{"formula": "reaction WHCp2* → WH(Cp)* + (Cp)* on W(110)", "xc": "harmonic transition-state theory on r2SCAN+rVV10//rev-vdW-DF2", "remark": "the same calculation in rev-vdW-DF2 missed its lab check on barriers", "log10 of the forward rate constant in s⁻¹ at 200 °C": 9.9, "log10 of the forward rate constant in s⁻¹ at 300 °C": 10.4, "log10 of the forward rate constant in s⁻¹ at 400 °C": 10.7, "log10 kb (s⁻¹ per site, unit coverages) at 300 °C": 6.6}
{"formula": "fluorine–manganese neutral-atom pair in isolation", "case": "lowest-lying state found, measured from the free-atom dissociation limit", "xc": "scalar-relativistic Hartree-Fock", "remark": "not checked against measurements", "potential energy of interaction with the atoms 0.125 Å apart [eV]": 10969.9, "potential energy of interaction with the atoms 0.15 Å apart [eV]": 7955.4, "potential energy of interaction with the atoms 0.2 Å apart [eV]": 4531.4, "potential energy of interaction with the atoms 0.25 Å apart [eV]": 2809.4, "potential energy of interaction with the atoms 0.3 Å apart [eV]": 1871.6, "potential energy of interaction with the atoms 0.35 Å apart [eV]": 1313.3}
{"formula": "γ-indium monoselenide", "case": "interstitial F (F_i), atoms exchanged with reservoirs of the pure elements", "xc": "HSE06", "remark": "a lower state may be missing; not checked against measurements", "formation energy for EF in the middle of the band gap [eV]": -2.72, "preferred defect charge q with the electron chemical potential at mid-gap [e]": -1, "ΔEf(q = -1) with the Fermi energy at the VBM [eV]": -2.14}
{"formula": "Nb2O5 in non-crystalline form", "case": "reaction Nb-O + H2O → Nb-OH + H-O of one molecule with one Nb-O bond, attack at Nb 5-fold coordinated by O, leaving O 2-fold coordinated by Nb with a 110° bond angle, one 1.86 Å bond chosen for low TS and product energies", "xc": "PBE0-D3(BJ) on r2SCAN+rVV10 geometries", "remark": "the same calculation in r2SCAN+rVV10 missed its lab check on reaction energies; a learned potential made the glass; other bonds change too; the search is unsure in glasses with a metal; the attacked bond doesn't fully break; counted from a lower form of the glass", "reaction energy relative to the gas-phase molecule and the pristine glass (negative = exothermic) [eV]": -1.27}
{"formula": "the gas-phase dissociative electron attachment e⁻ + InBr3 → InBr2 + Br⁻", "xc": "r2SCAN-D4//ωB97X-D3(BJ)", "remark": "not checked against measurements", "thermochemical threshold Eth(0 K) [eV]": -0.21}
{"formula": "gaseous triethoxyborane (B(OEt)3)", "case": "B atom (bonded to 3 O), free molecule", "xc": "r2SCAN+rVV10", "interatomic distance between bonded B and O atoms [angstrom]": 1.37}
{"formula": "silicon (Si)", "sg": "Fd-3m, no. 227", "case": "uniaxial strain εzz, z ⊥ (100), εxx = εyy = εxy = 0", "xc": "r2SCAN", "volume strain εV in tension at ε = 36% [%]": 36.0}
{"formula": "gadolinium-doped ZrO2 in the polar Pca2_1 phase, Gd on 6.25% of cation sites with compensating V_O on 1.56% of O sites", "case": "(001)-oriented film at +1% biaxial strain, single Zr30Gd2O63 special quasirandom structure", "xc": "r2SCAN+rVV10", "effective coordination number around Gd": 6.9, "d_mean(Gd), bond length [angstrom]": 2.333, "effective coordination number around Zr": 6.6, "d_mean(Zr), bond length [angstrom]": 2.149, "effective coordination number around O": 3.3, "d_mean(O), bond length [angstrom]": 2.155}
{"formula": "Si0.5Ge0.5(100)-(2×1), with one F on each dimer atom", "case": "etch step (*Ge)2(*SiF)GeF + F2(g) → (*Ge)2GeF2 + *SiF2 (F2 breaking the Ge-Si dimer bond), 1.22 nm² cell", "xc": "HSE06-D3(BJ)//r2SCAN+rVV10", "remark": "not checked against measurements; one random arrangement of the alloy", "reaction energy referenced to the separated reactants [eV]": -7.49}
{"formula": "reaction MoH2(EtCp)2* + O* → MoH2(cyclo[C(CH2CH2)CHCHCHCH])(EtCp)* + OH* on Mo(110)", "xc": "harmonic transition-state theory on RPBE//rev-vdW-DF2", "lg(kf/s⁻¹) at 200 °C, site-normalised, unit coverages": -13.0, "lg(kf/s⁻¹) at 300 °C, site-normalised, unit coverages": -8.6, "lg(kf/s⁻¹) at 400 °C, site-normalised, unit coverages": -5.4, "log10 kb (s⁻¹ per site, unit coverages) at 300 °C": 0.3}
{"formula": "amorphous Si3N4, surface groups: 4.3 NH2/nm² + 4.3 NH/nm²", "case": "MoCl5 adsorbed on a full inhibitor layer of acetic acid (bound by AcOH + NH2* → C2H3O2* + NH3; 4.3 per nm²), less one molecule per cell,, supercell area 1.16 nm², p_gas = 10 Pa", "xc": "transition-state theory on r2SCAN+rVV10", "remark": "not checked against measurements; one patch of a glass that a learned potential made; the slab has a lower form; with estimated vibrations", "log10 θeq of the intact molecule at 400 °C, neglecting reactions": -5.5}
{"formula": "zinc-blende indium arsenide", "sg": "F-43m, no. 216", "case": "B on the As site (B_As), -2 charge state, 1 × 10²⁰ defects per cm³, excluding phonon scattering by free carriers", "xc": "r2SCAN + T-matrix and Boltzmann transport", "remark": "this method missed its lab check on dopants that give free carriers; the defect's scattering is probably a little low; the host's gap nearly or wholly closes in this functional", "lattice contribution to thermal conductivity at room temperature including boundary scattering with Lb = 20 nm [W/m·K]": 2.83, "lattice contribution to thermal conductivity at room temperature including boundary scattering with Lb = 100 nm [W/m·K]": 5.93, "lattice contribution to thermal conductivity at room temperature including boundary scattering with Lb = 1000 nm [W/m·K]": 11.8}
{"formula": "hydroxylated α-cristobalite SiO2(101) (single silanols, 4.9 OH/nm²)", "case": "C atom (in C4H9AlO; bonded to O and 2 C) of the adsorbed product of the step O-AlMe(OiPr)* + H → O-AlMe(OCMe2)* + H2 (earlier: AlMe2(OiPr) monomer binds at O-H and loses Me as CH4), surface concentration Γ = 0.61 nm⁻²", "xc": "r2SCAN+rVV10", "remark": "the product may have lower forms", "interatomic distance between bonded C and O atoms [angstrom]": 1.38, "r(C-C) [angstrom]": 1.49, "perpendicular height above the outermost heavy atom of the adsorbate-free substrate [angstrom]": 2.0}
{"formula": "yttrium-doped wurtzite AlN (8.33% of cation sites)", "case": "(0001)-oriented film at 0% biaxial strain, single Al44Y4N48 special quasirandom structure", "xc": "r2SCAN+rVV10", "remark": "not checked against measurements", "unit-cell dimension a [angstrom]": 3.166, "lattice parameter c [angstrom]": 5.020}
{"formula": "the aqueous equilibrium [MoOCl(OH)2(H2O)2] ⇌ [MoOCl(OH)3(H2O)]⁻ + H⁺", "xc": "LC-ωPBE-D3(BJ)/SMD//B3LYP-D4 with no outer waters and a literature proton hydration energy", "remark": "the same calculation in ωB97M-V/SMD missed its lab check; the method's mean absolute error on like measurements is 4.1 log units", "pK_a at 25 °C": 4.5}
{"formula": "bixbyite indium oxide", "case": "O self-interstitial complexed with interstitial H (O_i–H_i), lowest-energy configuration for each charge state", "xc": "r2SCAN", "remark": "the pair may not be bound; not checked against measurements", "relaxation volume in charge state +2 with the Fermi level at the valence band maximum [Å^3]": 13.8, "defect relaxation volume in charge state +2 at EF = E_CBM [Å^3]": 24.6}
{"formula": "InGaZnO4 (amorphous, quench rate = 270 K/ps)", "case": "O atom (bonded to 1 In and 3 Zn; to 1 In and 2 Zn without the defect; 2.49 Å from the defect) at interstitial H (charge +1; as a hydroxyl; nearest metals Ga at 2.5 Å, In at 2.7 Å, Zn at 3.0 Å, In at 3.2 Å and Ga at 3.6 Å)", "xc": "r2SCAN", "remark": "such values missed their lab check; a learned potential made the glass", "C_Q (e²qQ/h) of ¹⁷O [MHz]": 3.41, "EFG asymmetry parameter η": 0.22}
{"formula": "gadolinium-doped wurtzite Al0.67Sc0.33N (2.08% of cation sites)", "case": "stress-free, Al31Sc16GdN48 SQS supercell, one configuration, monodomain", "xc": "r2SCAN+rVV10", "remark": "this method missed its lab check", "piezoelectric coefficient d33 [pm/V]": 23.5, "piezoelectric coefficient d31 [pm/V]": -8.5, "piezoelectric coefficient d15 [pm/V]": -2.6, "thin-film piezoelectric coefficient d33,f along c, substrate-clamped [pm/V]": 12.36}
{"formula": "dissociation of adsorbed TiI into adsorbed Ti and I on the Al-terminated γ-TiAl(110) surface", "xc": "harmonic transition-state theory on rev-vdW-DF2", "remark": "this method missed its lab check on barriers", "log10 of the forward rate constant in s⁻¹ at 200 °C": 2.8, "log10 of the forward rate constant in s⁻¹ at 300 °C": 4.5, "log10 of the forward rate constant in s⁻¹ at 400 °C": 5.6, "log10 kb (s⁻¹ per site, unit coverages) at 300 °C": 11.8}
{"formula": "amorphous In-Zn oxide (In:Zn = 1:1)", "case": "Zn atom (bonded to 4 O; 2.42 Å from the defect) at interstitial H (charge -1; as H on metal; nearest metals Zn at 1.6 Å, In at 1.9 Å, Zn at 2.4 Å, Zn at 2.7 Å and In at 2.8 Å)", "xc": "r2SCAN", "remark": "not checked against measurements; a learned potential made the glass; usually not the lowest form at this charge; without the cell's charged background, about 0.2 eV higher per unit of positive charge; with the core hole its sign may differ", "initial-state Zn 1s core-level binding energy shift relative to the Zn average in the defect-free film [eV]": -0.61, "initial-state contribution to the Zn 1s binding energy shift, referenced to the same atom with no defect present [eV]": -0.09}
{"formula": "LiMgPdSn", "sg": "F-43m, no. 216", "case": "structure optimized with r2SCAN", "xc": "r2SCAN + Boltzmann transport with a constant mean free path", "remark": "not checked against measurements", "transverse orbital magnetoresistance ratio averaged over three axes for field times mean free path of 100 T nm [%]": 0.61, "transverse orbital magnetoresistance ratio averaged over three axes for field times mean free path of 1000 T nm [%]": 21, "orbital Δρ/ρ (B ∥ I, three-axis average, Bℓ = 100 T nm) [%]": 0.51, "orbital Δρ/ρ (B ∥ I, three-axis average, Bℓ = 1000 T nm) [%]": 17}
{"formula": "a-Al2O3 with an OH site density of 7.2 sites/nm²", "case": "reaction [C2H2N3]* + Mo(CO)6 → [C2H2N3]Mo(CO)5* + CO at a full inhibitor layer of 1,2,4-triazole (bound by triazole + OH* → C2H2N3* + H2O; 2.7 per nm²), less one molecule per cell,, supercell area 1.11 nm², p_gas = 10 Pa", "xc": "transition-state theory on HSE06-D3(BJ)//r2SCAN+rVV10", "remark": "not checked against measurements; an unconfirmed saddle; one patch of a glass that a learned potential made; the separated products may be too high; the slab has a lower form; with estimated vibrations", "log10(net TOF / s⁻¹) at 150 °C, without competing reactions": -9.5, "log10(net TOF / s⁻¹) at 250 °C, without competing reactions": -7.6, "log10(net TOF / s⁻¹) at 350 °C, without competing reactions": -6.3}
{"formula": "gas-phase dissociative ionization e⁻ + TiCl3(OMe) → TiCl2(OMe) + Cl⁺ + 2 e⁻", "xc": "r2SCAN-D4//ωB97X-D3(BJ)", "remark": "not checked against measurements", "thermochemical threshold Eth(0 K) [eV]": 17.31}
{"formula": "bare Ir(111)", "case": "C atom (bonded to H, 2 C and Co; one of 5 alike) of intact adsorbed CoCp2, coverage 0.98 per nm²", "xc": "PBEsol ΔSCF on r2SCAN+rVV10 geometries", "remark": "its lab check passed, but had no case like this; partly dissociated, with a bond stretched by over 18%", "C 1s XPS peak position on a Fermi-referenced binding-energy scale calibrated with one measured line [eV]": 284.14}